{"formula": "wurtzite aluminum nitride", "sg": "P6_3mc", "case": "Hf incorporated on the Al sublattice neighboring an Al monovacancy (Hf(Al)–V(Al)), charge -1, spin 1/2, about C1 symmetry, nucleus: Al with 4 N at 1.87 to 1.90 Å, 1.87 Å from the atom with the most spin", "xc": "r²SCAN on HSE06 geometries", "remark": "the sign means little, as η is near 1", "quadrupole coupling eQVzz/h of ²⁷Al [MHz]": 3.66}
{"formula": "α-Al2O3", "sg": "R-3c", "case": "Ca on Al's site next to Mg on Al's site, charge -1, spin 1/2, about C1 symmetry, nucleus: Al with 6 O at 1.85 to 1.98 Å, 1.85 Å from the atom with the most spin", "xc": "HSE06 hybrid DFT", "quadrupole coupling eQVzz/h of ²⁷Al [MHz]": -1.86, "field-gradient asymmetry η": 0.71, "net spin on the atom (in its Voronoi cell) [electrons]": -0.002, "net s spin on the atom (in its PAW sphere) [electrons]": -0.001, "net p spin on the atom (in its PAW sphere) [electrons]": -0.003}